First-principles data

Task: estimate the PET-OMat-S (machine-learned potential) result for K2NiO2 in I4/mmm (-3% biaxial strain in the (001) plane) (remark: without LO-TO splitting).
Answer: maximum zone-center phonon frequency (no LO-TO splitting) 768 cm⁻¹

Q: What does PBE give for CuInO$_{2}$ (copper indium oxide) in R3m, no. 160 (remark: doubtful: it includes the strain energy of another functional's geometry)?
A: The formation energy is -0.87 eV/atom.

Q: What does rev-vdW-DF2 give for Ge$_{2}$SbAsTe$_{5}$ in P3m1, no. 156 (+1.6% (0001) biaxial strain, out-of-plane dimension fixed)?
A: The nearest-neighbor distance averaged over all atoms is 2.982 Å, the min. Sb–1NN distance is 3.023 Å and the largest Sb–ligand distance in the first coordination shell is 3.201 Å.

Task: estimate the PBEsol result for Al$_{2}$GaInSb$_{4}$ in P1, no. 1 (ordered, space group P1, 58% unlike pairs) (remark: doubtful: the gap is so narrow that the bands may be inverted).
Answer: CBM effective mass 0.02 m_0